We ran BEEF-vdW on rev-vdW-DF2 geometries on an ordered monolayer of the thiol C10H5F17S (R-SH → RS* + H*, R = 1H,1H,2H,2H-perfluorodecyl, H* on a surface anion) on bare tetragonal SrTiO3(001), TiO2-ended (3.3 molecules per nm², 1 per cell) (remark: not checked against measurements) and found that its monolayer formation energy per molecule from the uncoated substrate and the vapor (negative values favorable) is -1.63 eV.